Simulation summary

Crystal & Space group & Functional & Result \\
\hline
Pd$_6$InTe$_2$ & P$\bar{6}$2m & DFT-r2SCAN & states at Fermi level with spin-orbit coupling 0.38 per eV per atom \\
AgPdP$_2$O$_7$ & C2 & DFT-r2SCAN & largest spin moment within a sphere 1.12 μB \\